With r2SCAN+rVV10, we obtain for RbAu3SnSi2Te6 (P3) a bulk modulus of 24 GPa.
Calculations on HgCd3GeTe6 (P2_1, #4) with HSE06 yield a formation energy of -0.37 eV/atom.